With r²SCANh, we obtain for Mg2CdV2O8 (P21/c, #14) a volume of 12.8 Å³/atom.

Calculations on Fe3OF5 (Cmmm, #65) with r²SCAN+U yield a magnetic moment of 0.11 μB/atom.

Calculations on CdBe3Se4(102) (I-42m, #121) with DFT-r2SCAN yield an ionization potential of 6.16 eV.

With DFT-HSE06, we obtain for Li2Ca2GaAlN4 (P21) a computed band gap of 3.88 eV.

Calculations on Ni2PdPtO6 (R3, #146) with r²SCAN+U yield a largest atomic moment of 1.66 μB, a magnetisation of 0.00 T and a lead of parallel spins over the best other order of -4 meV per magnetic atom.

With r²SCAN+rVV10 with the gap of HSE06, with independent particles, we obtain for NaLi3Ag2Sb2 (P-4m2, #115) a film's extinction coefficient k at 365 nm of 2.20 and a film's refractive index n at 365 nm of 4.00.

With PBEsol, with independent particles, we obtain for WNiB (Cmcm, #63) (gap: HSE06, wavelength: 365, period: 100, width: 30, height: 150) a film's refractive index n at 365 nm of 2.89 and a film's extinction coefficient k at 365 nm of 3.29.

Calculations on Cs2SnF6 (P-3m1) (temperature: 300) with DFT-r2SCAN yield a lattice thermal conductivity along c at 300 K by the Boltzmann equation in r2SCAN of 0.68 W/(m K).